DFT results

Task: estimate the r²SCAN+rVV10 result for Si3As2Se3 (R-3m).
Answer: average volume per atom 21.3 Å^3/atom

Task: estimate the r2SCAN result for YNbF6 (yttrium niobium fluoride) (C2/m, no. 12).
Answer: ρ 3.67 g/cc, formation energy with respect to competing phases 111 meV/atom and cohesive energy (E_coh) 5.67 eV atom⁻¹

Task: estimate the r2SCAN result for Mn2AlGe2 (Cmmm).
Answer: ρ 5.54 g/cc, formation energy with respect to competing phases 57 meV/atom and N(EF) 0.35 per eV per atom

Q: What does r2SCAN give for the (20-1) surface of La4CuO7 (lanthanum copper oxide) (C2/m, no. 12)?
A: The valence band maximum below the vacuum level is 3.93 eV.

Q: What does r²SCAN+rVV10 give for Bi2Sb (bismuth antimonide) (P-3m1, no. 164)?
A: The modulus of rigidity is 20 GPa and the Young's modulus E is 50 GPa.

Task: estimate the r²SCAN+rVV10 result for the (100) surface of Ca5P3 (calcium phosphide) (Cmcm, no. 63).
Answer: surface energy 0.54 J/m^2

Task: estimate the r²SCAN+rVV10 result for Bi2WO7 (bismuth tungsten oxide) (C2, no. 5).
Answer: maximum atomic magnetic moment μ_max 0.58 Bohr magnetons, saturation magnetization 0.02 T and E(lowest non-FM order) − E(FM) -12 meV per magnetic atom

Q: What does r²SCANh give for Li3Ag2Al5S10 (lithium silver aluminum sulfide) (Pc, no. 7)?
A: The average volume per atom is 20.4 Å^3/atom.